RPBE ΔSCF on r2SCAN+rVV10 geometries gives a surface Ru atom (bonded to 9 Ru, and to Cl of the adsorbate; 1.2 Å below the adsorbate-free surface's top heavy atom; one of 2 alike) beside intact adsorbed AlMeCl2 on Ru(0001) surface with a 1/4 ML p(2×2) oxygen adlayer in hcp hollow sites (surface concentration Γ = 0.99 nm⁻²) (remark: its lab check passed, but had no case like this) a Ru 3d5/2 core-level binding energy (CLBE, Fermi-level reference, aligned to one measured peak) of 279.63 eV and a Ru 3d5/2 binding energy shift relative to the substrate peak of -0.36 eV.